Simulation summary

Q: What does MACE-MPA-0 (machine-learned potential) give for Sb_S in Cu₂Al₂STe₃ in C2 (1 in 4)?
A: The substitution energy is 1.77 eV.

Q: What does HSE06 give for the (101̄0) facet of BaY₂S₃ in P3̄m1 (6.9 Å film)?
A: The density of states within about 0.2 eV of the Fermi level is 0.411 states/eV per atom.

Q: What does HISS give for the (110) facet of Ca₄Au₅In in P4/mmm (5.0 Å film)?
A: The calculated band gap is 0.00 eV.

Q: What does optPBE-vdW give for Cu_Ir⁰ in IrCo₃Ag₃Cu in P4̄m2 (32-atom cell)?
A: The density of states within about 0.4 eV of the Fermi level is 1.056 states/eV per atom, the spin polarisation near the Fermi level is -65.44 %, the net spin moment of the cell is 22.04 μB and the largest spin moment on one atom is 1.724 μB.

Q: What does vdW-DF2 give for Sc_Cu in Cu₂Al₃ in P3̄m1 (1 in 18)?
A: The density of states within about 0.4 eV of the Fermi level is 0.334 states/eV per atom.

Task: estimate the r²SCAN result for NaCeSe₂ in R3̄m.
Answer: largest spin moment on one atom 0.998 μB

Task: estimate the PBEsol result for the (110) facet of Co₇Ge₃ in C2/m (14.3 Å film).
Answer: work function 4.75 eV

Task: estimate the HISS result for the (010) facet of Cd₃ZnS₃Te in Cm (4.1 Å film).
Answer: calculated band gap 3.73 eV

Task: estimate the HSE06 result for Va_Ge⁰ in CuCrGeS₄ in C2/m (28-atom cell).
Answer: calculated gap between filled and empty levels 0.000 eV

Q: What does PBEsol+DMFT give for Co8Ge in I4/mmm?
A: The largest lasting moment of a d shell in the paramagnet is 0.753 μB and the largest instantaneous moment of a d shell is 1.593 μB.

Task: estimate the r²SCAN result for S_P in chalcopyrite zinc tin phosphide in I4̄2d (1 in 16).
Answer: substitution energy 0.30 eV

Task: estimate the PET-OMat-S (machine-learned potential) result for the (100) facet of IrPt₄Pd₃ in I4/mmm (5.8 Å film).
Answer: surface energy 1.90 J/m2

Task: estimate the TM result for Mg₄La₄Bi₃SbO₂ in Amm2 (remark: doubtful: it includes the strain energy of another functional's geometry).
Answer: energy of mixing from Mg2La2Sb2O and Mg2La2Bi2O in the I4/mmm structure 1.425 meV/atom

Q: What does r²SCAN give for a neutral Ru-on-In antisite in Nb2Ru3In in P4/mmm (24-atom cell)?
A: The mean outward shift of the defect site's first shell of neighbours is -0.009 Å and the largest shift of a host atom is 0.220 Å.

Task: estimate the PBEsol result for the (010) facet of TiAu₂Zn₂ in Cmcm (8.6 Å film).
Answer: density of states within about 0.2 eV of the Fermi level 0.660 states/eV per atom

Task: estimate the vdW-DF2 result for the (001) facet of chromium tetraphosphide in C2/c (10.6 Å film).
Answer: density of states within about 0.2 eV of the Fermi level 0.346 states/eV per atom, spin polarisation near the Fermi level 11.22 % and largest spin moment on one atom 1.307 μB

Q: What does HSE06 give for Sb substituting for Se (site 1 of 3) in Cd4Se3Te in Pc (1 in 12)?
A: The calculated widest gap near the Fermi level is 0.684 eV, the calculated gap between filled and empty levels is 0.000 eV and the largest spin moment on one atom is 0.270 μB.

Q: What does r²SCAN give for the (001) facet of NbRu₆Al₅ in Immm (19.1 Å film)?
A: The work function is 4.71 eV.

Task: estimate the PET-OMat-S+D3(BJ) (machine-learned potential) result for Cu₂In₂TeSeS₂ in P1.
Answer: transverse speed of sound in a polycrystal 1.931 km/s and elastic Debye temperature 224.8 K

Q: What does r²SCAN give for the (001) facet of YFeF₆ in Fm3̄m (12.3 Å film)?
A: The largest spin moment on one atom is 4.198 μB.

Task: estimate the HSEsol result for NbRh in P4/mmm.
Answer: density of states within about 0.4 eV of the Fermi level 0.701 states/eV per atom

Q: What does r2SCAN+SOC give for Nb_Ta in TaIr₄Al₅ in P4/mmm (1 in 4)?
A: The density of states within about 0.4 eV of the Fermi level is 0.251 states/eV per atom.

Q: What does N12 give for the (110) facet of HfPd₂Ag in P4/mmm (4.8 Å film) (remark: doubtful: it includes the strain energy of another functional's geometry)?
A: The surface energy is 1.42 J/m2.

Task: estimate the PBEsol result for Sn_Sb in SrPdSb in P6₃/mmc (1 in 8).
Answer: density of states within about 0.4 eV of the Fermi level 0.668 states/eV per atom

Q: What does r²SCAN give for CsTlZn₂Sb₂ in P3̄m1?
A: The volume is 32.9 Å³/atom.

Q: What does r²SCAN give for Hf_Nb in CrTi₂NbN₄ in P2/m (1 in 4) (remark: doubtful)?
A: The substitution energy is -1.62 eV.

Task: estimate the r²SCAN result for Nb_Zr in Zr₂TiIr₂In₃ in Amm2 (1 in 6).
Answer: density of states within about 0.4 eV of the Fermi level 0.451 states/eV per atom

Task: estimate the PBEsol result for Ge substituting for Nb in rhombohedral KNbO3 in R3m (1 in 7).
Answer: calculated widest gap near the Fermi level 2.045 eV and calculated gap between filled and empty levels 0.000 eV

Task: estimate the HSE06 result for Os₄Sb₄Te₃S in P1.
Answer: mean distance from S to its 4 nearest neighbours 2.528 Å

Task: estimate the PBEsol result for the (100) facet of Sr₄PbS₅ in I4/mmm (6.3 Å film).
Answer: ionization energy 3.69 eV

Q: What does r²SCAN give for the (110) facet of UCo in I2₁3 (13.2 Å film) (remark: doubtful: the cells may be in different spin or electronic states, so their differences needn't come from the stated change)?
A: The surface energy is 2.03 J/m2.

Task: estimate the PBEsol result for Cu₂Al₂Se₃Te in C2.
Answer: shear modulus (Hill average) 28.37 GPa, Young's modulus (Hill average) 74.80 GPa and Poisson's ratio (Hill average) 0.318